CuRbSe (P63/mmc)
functional: HSE06
computed band gap: 1.28 eV